DFT results

Formula  Space group  System  Theory  Remark  Result
two-atom system of uncharged F and Ru in free space  -  lowest-energy electronic solution found, classical scattering integral over the repulsive part of the pair potential, energy as ECM  scalar-relativistic LDA  not checked against measurements  elastic momentum-transfer cross section Qm at 100 eV 2.66 Å²; elastic momentum-transfer cross section Qm at 300 eV 1.63 Å²; elastic momentum-transfer cross section Qm at 1000 eV 0.857 Å²; elastic momentum-transfer cross section Qm at 3000 eV 0.397 Å²
H transfer to the surface, AlH₂(N(CH₃)₃)* → AlH(N(CH₃)₃)* + H*, on Al/Rh-terminated RhAl(110)  -  -  r²SCAN+rVV10//rev-vdW-DF2  the same calculation in rev-vdW-DF2 missed its lab check  ETS − EIS, with the adsorbed reactant as initial state 0.08 eV
wurtzite AlN with Sc on 12.5% of the cation sites  -  stress-free, one quasi-random Al42Sc6N48 cell, uniform polarization reversal through the layered hexagonal structure  r2SCAN  not checked against measurements  ferroelectric switching barrier 173.4 meV per formula unit; energy offset of the reversed-polarization state from the starting state, without dopant migration 1.2 meV per formula unit
CH₃CH* → CH₂CH* + H* on Pt(111)  -  -  r²SCAN+rVV10//rev-vdW-DF2  not checked against measurements  reaction energy with each species adsorbed separately -0.36 eV
N₂ interstitial in amorphous Ga-Zn oxide with a cation ratio of Ga:Zn = 1:2  -  void-adjacent site where it sits as molecular N₂ in charge state 0, one N bonded to Zn at 2.50 Å and the other to no metal, EF at the CBM, relative to N₂ gas  DD-PBE0  a learned potential made the glass; not checked against measurements; without dispersion; one site in one model  E_f (q = 0) 0.40 eV
amorphous phase of In-Ga-Zn-O with 4:2:3 cation stoichiometry  -  O atom (bonded to 1 In and 2 Ga at 1.87 to 2.09 Å), non-defective cell, melt-quench realization 4  HSE06 on r²SCAN geometries  such values missed their lab check; a learned potential made the glass  ¹⁷O QCC (C_Q) 4.63 MHz
a-Al₂O₃ with a surface OH coverage of 7.2 per nm²  -  reaction [C4H10N]* + MoO2Cl2 → Cl* + [C4H10N]MoO2Cl at a full inhibitor layer of butylamine (bound by BuNH2 + OH* → C4H10N* + H2O; 3.6 per nm²), 1.11 nm² slab cell, gas phase at 10 Pa  transition-state theory on HSE06-D3(BJ)//r²SCAN+rVV10  not checked against measurements; from a constrained structure, not a true saddle; one patch of a glass that a learned potential made; the separated products may be too high; the slab has a lower form; with estimated vibrations  base-10 logarithm of the per-site net rate in s⁻¹ at 250 °C, assuming no competing reactions -5.0; base-10 logarithm of the per-site net rate in s⁻¹ at 400 °C, assuming no competing reactions -4.1; base-10 logarithm of the per-site net rate in s⁻¹ at 550 °C, assuming no competing reactions -3.4
surface reaction Al(CH₃)ClF(a) → AlClF(a) + CH₃(a) over Al-terminated TiAl(110) (γ phase)  -  -  r²SCAN+rVV10//rev-vdW-DF2  this method puts whole depositions too far uphill; the slab's lower magnetic state isn't used  reaction energy with each species adsorbed separately 0.47 eV
a-Si:H (10% H, H₁₂Si₁₀₈ cell)  -  reaction Si-Si + HF → Si-F + H-Si of one molecule with one Si-Si bond, scission of a representative 2.36 Å Si–Si bond, attacked end attached to 4 Si, leaving end to 4 Si at 88°, 102° and 111° relative to the scissile bond  rev-vdW-DF2 on r²SCAN+rVV10 geometries  barely checked against measurements; a learned potential made the glass; probably about 0.2 eV too low, to judge by coupled cluster on molecules; the highest of 2 saddles  reaction barrier measured from the molecule's most stable state beside the bond 0.82 eV
amorphous HfO2 with 6.7 OH per nm²  -  reaction [C4H10O3P]H* + HfI4 → [C4H10O3P]HfI3* + HI at a full inhibitor layer of butylphosphonic acid (bound by BuPO3H2 + OH* → PC4H10O3* + H2O; 3.3 per nm²), 1.19 nm² cell  HSE06-D3(BJ)//r²SCAN+rVV10  not checked against measurements; one patch of a glass that a learned potential made  energy change of reaction from isolated reactants to adsorbed products -1.22 eV; overall reaction energy, separated reactants to separated products -0.63 eV
P42/nmc tetragonal ZrO₂, La on 12.5% of cation sites, compensating O vacancies on 3.12% of O sites  -  polar-phase (111) in-plane lattice, ε∥ = +2%, this phase in its lowest-energy epitaxial orientation, single quasirandom Zr₂₈La₄O₆₂ supercell  PBEsol  not checked against measurements; the tetragonal cell is distorted, and is tetragonal only on average  shortest lattice parameter of the pseudocubic cell 5.187 Å; intermediate axis length of the pseudocubic unit cell 5.194 Å; longest pseudocubic lattice parameter 5.253 Å
TiSi  Pnma  H interstitial defect (Hᵢ)  PBEsol  not checked against measurements  formation energy above that of the most favorable H site, at the Ti-rich extreme where the formation energy of a native defect falls to zero 0.34 eV; formation energy above that of the most favorable H site, at the Si-rich extreme where the formation energy of a native defect falls to zero 0.00 eV; defect formation energy relative to the lowest-energy H site, with chemical potentials halfway between their extremes 0.00 eV
Ti  P63/mmc  interstitial C, under 1 bar each of CH4 and H2, if no compound forms  RPBE on rescaled r²SCAN geometries  the same calculation in r2SCAN missed its lab check on heats of solution; beyond the dilute limit, so only a formal value  base-10 logarithm of the solid solubility of carbon at 100 °C in atoms per matrix atom 13.6; base-10 logarithm of the solid solubility of carbon at 400 °C in atoms per matrix atom 9.9; base-10 logarithm of the solid solubility of carbon at 800 °C in atoms per matrix atom 8.4
sulfur substituted for silicon at the (101) twin boundary in C54-structured TiSi₂  -  one impurity atom per 0.80 nm², a being the shortest cell edge and c the longest  RPBE  not checked against measurements  segregation energy at the most stable site, relative to a substitutional site in bulk TiSi₂ (negative = favorable segregation) 0.12 eV
antipolar orthorhombic Pbca HfO₂ with a titanium cation fraction of 6.25%  -  polar-phase (111) in-plane lattice, ε∥ = 0%, this phase in its lowest-energy epitaxial orientation, single quasirandom Hf₃₀Ti₂O₆₄ supercell  r²SCAN+rVV10  -  mean qB(Ti) 2.36 e; mean qB(Hf) 2.73 e; mean qB(O) -1.35 e
perovskite SrTiO3 with 4 Ba for Sr in 8 formula units  -  one quasi-random cell, (001) film at -2% biaxial strain, space group P42mc, pseudocubic axes a ≤ b  PBEsol  the same calculation in PBEsol on the r2SCAN+rVV10 structure missed its lab check; for one orientation of the dopants  high-frequency dielectric constant along a 6.22; high-frequency dielectric constant along b 6.22; electronic (ion-clamped) permittivity along c 5.43
CH2CCCHCHCHC adsorbed on Rh(211)  -  -  r²SCAN+rVV10//rev-vdW-DF2  the same calculation in rev-vdW-DF2 missed its lab check; the slab's lower magnetic state isn't used  formation energy with CH₄(g) and H₂(g) as reference states 6.49 eV
ZrO₂ in space group Pca2₁ (No. 29)  -  film orientation (111), biaxial strain +3%, switching mode uniform, path via Pbcm with O through the cation planes  r2SCAN  the same calculation in r2SCAN+rVV10 missed its lab check; real films switch at far lower fields  ideal coercive field from the steepest point of the switching energy profile, forward 15.6 MV/cm; backward-switching intrinsic Ec, from the steepest gradient of the energy–polarization path 15.6 MV/cm
B-Ta₂O₅  C2/c  H-for-O substitution (HO), 8f Wyckoff site, 2 Ta neighbours, mean distance 1.92 Å  DD-RSH-CAM  this method missed its lab check on levels  luminescence band width at 300 K for capture of a hole by the defect with charge 0 0.71 eV
adsorbate-free Si(100) with buckled Si-Si dimers in a p(2×2) arrangement  -  surface Si atom (bonded to 3 Si, and to Cl of the adsorbate; 0.4 Å below the adsorbate-free surface's top heavy atom; one of 4 alike) beside reacted GeCl4 (split into Cl2Ge (on Si) and 2 × Cl (on Si)), θ = 0.85 nm⁻²  r²SCAN ΔSCF on r²SCAN+rVV10 geometries  its lab check passed, but had no case like this; other products may be lower  Si 2p3/2 binding energy (referenced to the vacuum level of the adsorbate-free surface, calibrated to one measured line) 105.02 eV; ΔEB(Si 2p3/2) relative to the substrate line 0.77 eV; initial-state part of BE(Si 2p3/2) − BE(substrate Si 2p3/2) 0.76 eV; screening component of the substrate-referenced silicon 2p3/2 binding-energy shift 0.01 eV
gas-phase dissociative ionization e⁻ + ZrCl3(NEtMe) → ZrCl2(NEtMe) + Cl⁺ + 2 e⁻  -  -  PBE0-D3(BJ)//ωB97X-D3(BJ)  not checked against measurements  thermochemical threshold at 0 K 17.96 eV
underdense amorphous InGaZnO₄ of density 5.53 g/cm³  -  O atom (bonded to 1 In, 1 Ga and 2 Zn at 1.84 to 2.29 Å), non-defective cell, melt-quench realization 6  r²SCAN with semicore states  such values missed their lab check; a learned potential made the glass  ¹⁷O QCC (C_Q) -3.08 MHz
bond scission in CH₃C(CH₂)N* yielding CH₃C(CH)N* + H* on hexagonal MoSi₂(101̄1) terminated by Si atoms  -  -  harmonic transition-state theory on RPBE//rev-vdW-DF2  -  log₁₀ of the forward rate constant kf (s⁻¹) at 200 °C 1.9; log₁₀ of the forward rate constant kf (s⁻¹) at 300 °C 3.8; log₁₀ of the forward rate constant kf (s⁻¹) at 400 °C 5.2; log10 of the reverse rate constant in s⁻¹ at 300 °C, per site at unit coverages 3.3
gas-phase reaction AlCp3 → AlCp2 + Cp  -  -  a collision-limit estimate on CCSD(T)//PBE0-D3(BJ)  not checked against measurements  log10 of the upper-bound first-order rate constant (s⁻¹) in the high-pressure limit at 200 °C -10.1; log10 of the upper-bound first-order rate constant (s⁻¹) in the high-pressure limit at 300 °C -4.9; log10 of the upper-bound first-order rate constant (s⁻¹) in the high-pressure limit at 400 °C -1.3
wurtzite Al₀.₆₇Sc₀.₃₃N doped with 4.17% Y on the cation sites  -  zero external stress, random alloy modelled by one Al₃₀Sc₁₆Y₂N₄₈ SQS, no domain walls  HSE06  the same calculation in r2SCAN+rVV10 missed its lab check  piezoelectric coefficient d33 26.5 pm/V; piezoelectric coefficient d31 -9.5 pm/V; piezoelectric coefficient d15 -2.3 pm/V; d33,f of a substrate-clamped film along the c axis 13.54 pm/V
a free-standing (001) film of 6 cation layers cut from monoclinic (P21/c) HfO2  -  2×1 cell, bare, doped with 2 Y for Hf and 1 O vacancy per 53 Å² cell, dopants in the middle layers  LDA on r²SCAN+rVV10 geometries  not checked against measurements; the doped film is only metastable  solution energy E_sol with respect to C-type Y₂O₃ and monoclinic HfO₂ 0.768 eV per Y; absolute value of the change in the vacuum potential jump on dopant incorporation 0.14 eV
amorphous In-Ga-Zn oxide (In:Ga:Zn = 2:1:2)  -  In atom (bonded to 5 O and 1 H; to 5 O without the defect; 1.88 Å from the defect) at interstitial H (charge -1; as H on metal; nearest metals Zn at 1.8 Å, In at 1.9 Å, Zn at 2.4 Å, In at 3.3 Å and Zn at 3.4 Å)  HSE06 on r²SCAN geometries  such values missed their lab check, which had only other elements; a learned potential made the glass; usually not the lowest form at this charge  ¹¹⁵In nuclear quadrupole coupling constant (C_Q) 238 MHz
wurtzite AlN co-doped with Ca on 8.33% of cation sites and O on 8.33% of anion sites  -  zero pressure, one Al₄₄Ca₄N₄₄O₄ SQS  r²SCAN+rVV10  -  mean qB(Al) 2.50 e; mean qB(Ca) 1.45 e; mean qB(N) -2.47 e; mean qB(O) -1.73 e
Zr9Ni11  I4/m  r2SCAN structure  r2SCAN  -  specific Sharvin conductance, (001) plane 0.288 ×10¹⁵ S/m²; specific Sharvin conductance, (100) plane 0.299 ×10¹⁵ S/m²; specific Sharvin conductance, (110) plane 0.299 ×10¹⁵ S/m²; specific Sharvin conductance, (101) plane 0.294 ×10¹⁵ S/m²; specific Sharvin conductance, (111) plane 0.294 ×10¹⁵ S/m²
α-cristobalite SiO₂(101) at a hydroxyl coverage of 4.9 nm⁻² (one OH per silanol Si)  -  reaction O-H* + GeCl4 → O-GeCl3* + HCl (first ligand exchange), calculated in a cell of 1.63 square nanometers  transition-state theory on HSE06-D3(BJ)//r²SCAN+rVV10 with a ωB97M-V cluster correction  r2SCAN+rVV10 missed its lab check on barriers; a higher saddle may lie on the way  log10 of the rate constant (s⁻¹) for reaction from the adsorbed state at 300 °C 4.4; log10 of the rate constant (s⁻¹) for reaction from the adsorbed state at 400 °C 5.5
clean RuAl(110)  -  surface Ru atom (bonded to 6 Al and 4 Ru, and to In of the adsorbate; level with the adsorbate-free surface's top heavy atom; one of 2 alike) beside reacted InMe3 (split into CH3In (on Al and Ru) and 2 × CH3 (on Al and Ru)), θ = 1.00 nm⁻²  RPBE ΔSCF on r²SCAN+rVV10 geometries  its lab check passed, but had no case like this; its calibration, in a metal, may not carry over; other products may be lower  Ru 3d5/2 core-level binding energy relative to EF (calibrated against one experimental peak) 278.67 eV
adsorbed RhCl(PF₃) on the Si-terminated (011) surface of MnP-type RhSi (axis convention b < a < c)  -  -  RPBE//rev-vdW-DF2  the same calculation in rev-vdW-DF2 missed its lab check  formation energy E_f with respect to solid rhodium and gaseous HCl, HF, PH₃ and H₂ -2.55 eV